Simulation summary

Compound	Symmetry	Case	Functional	Result
Ge2N2O	Cmc21	-1.5% uniaxial strain along [001], other dimensions held	GLLB-SC	harmonic average of the effective mass of holes over crystal directions 1.689 mₑ
Gd₂Ni₃Si₅	Ibam	-	PBE+U	V/N 15 A^3/atom